monoclinic RbSrNbSe4 in P21/m
functional: r2SCAN+rVV10 shifted to the HSE06 gap
calculated offset of the absorption onset above the band gap: 0.32 eV
absorption threshold for vertical transitions at α = 10 μm⁻¹: 2.86 eV
direct optical absorption coefficient α at λ = 589 nm: 0.00 per μm
ideal solar cell efficiency for a 0.5 μm thick absorber with direct absorption only: 7.8 %

tetragonal SrPb3Se4 in I4/mmm
functional: r2SCAN+rVV10 shifted to the HSE06 gap
calculated offset of the absorption onset above the band gap: 0.19 eV
absorption threshold for vertical transitions at α = 10 μm⁻¹: 2.01 eV
direct optical absorption coefficient α at λ = 589 nm: 14 per μm
ideal solar cell efficiency for a 0.5 μm thick absorber with direct absorption only: 27.5 %

monoclinic Rb3Ce2AcTe6 in C2/m
functional: r2SCAN+rVV10 shifted to the HSE06 gap
calculated offset of the absorption onset above the band gap: 1.30 eV
absorption threshold for vertical transitions at α = 10 μm⁻¹: 4.12 eV
direct optical absorption coefficient α at λ = 589 nm: 0.00 per μm
ideal solar cell efficiency for a 0.5 μm thick absorber with direct absorption only: 2.1 %

monoclinic Ag2CdSiTeS3 in Cm
functional: r2SCAN shifted to the HSE06 gap
calculated offset of the absorption onset above the band gap: 0.53 eV
absorption threshold for vertical transitions at α = 10 μm⁻¹: 3.22 eV
direct optical absorption coefficient α at λ = 589 nm: 1.5 per μm
ideal solar cell efficiency for a 0.5 μm thick absorber with direct absorption only: 17.6 %